DFT results

1. WPtAg (P4/nmm): DFT-r2SCAN cell volume per atom 16.0 A^3/atom